Calculated properties

Within transition-state theory on optB88-vdW//r²SCAN+rVV10 (no better than guessing on published processes), the initial uptake of Ge2H6 with no inhibitor on clean Ge(100)-p(2×2) with buckled dimers vs. amorphous SiO₂ with 4.1 OH/nm² (precursor pressure at the surface 10 Pa) (remark: r2SCAN+rVV10 missed its lab check on sticking probabilities; first steps on ideal surfaces, not a film's selectivity; one patch of a glass that a learned potential made; the limits are for a further step that takes 1 s or no time; the slab has a lower form; this approach missed its lab check on selectivity; uptake on bare Ge is rough) is found to have a log10(uptake rate on bare Ge / uptake rate on SiO₂) at 600 °C (lower bound) of 3.9 and an upper bound on log10 of the ratio of the uptake rate on bare Ge to that on SiO₂ at 600 °C of 5.9.